Calculations on Ag1 Cl4 Cs5 (I4/mmm) (under uniaxial strain of +0.8% in the [001] direction) with HSE06 hybrid DFT yield a lowest optical phonon at the zone centre (negative if imaginary) of 16.73 cm⁻¹.

With DFT (PBEsol), we obtain for As1 Ni2 P1 Rh2 (P4mm) a lowest optical phonon at the zone centre (negative if imaginary) of 102.1 cm⁻¹, a resistivity from phonons at 300 K (in the basal plane) of 13.78 μΩ cm, a resistivity from phonons at 300 K (along c) of 18.39 μΩ cm, an electron-phonon coupling constant λ of 0.136 and an electrons' mean free path at 300 K of 20.44 nm.

With r2SCAN meta-GGA, we obtain for Au1 Cs1 S3 (C2/c) a lowest optical phonon at the zone centre (negative if imaginary) of 19.87 cm⁻¹.

With DFT (PBEsol), we obtain for Ca3 Sn1 Te4 (I-42m) a lowest optical phonon at the zone centre (negative if imaginary) of 29.04 cm⁻¹.

With SevenNet-0 (machine-learned potential), we obtain for ZnNi2In (Pmm2) (on the lattice of ZnPt2In) a lowest optical phonon at the zone centre (negative if imaginary) of 33.22 cm⁻¹.

Calculations on Al1 As3 In3 Sb1 (Pmm2) with r2SCAN meta-GGA yield a lowest optical phonon at the zone centre (negative if imaginary) of 52.16 cm⁻¹.

Calculations on Cd1 O2 Sr2 Te2 Zn1 (Cm) with r2SCAN meta-GGA yield a lowest optical phonon at the zone centre (negative if imaginary) of 33.66 cm⁻¹, a mean electronic relative permittivity of 5.329 and a long-wavelength refractive index (mean over directions) of 2.308.

Calculations on Ga1 Li1 Pt1 (P6_3/mmc) (at the lattice parameters of ZrPtGa) with DFT (PBEsol) yield a lowest optical phonon at the zone centre (negative if imaginary) of -76.62 cm⁻¹.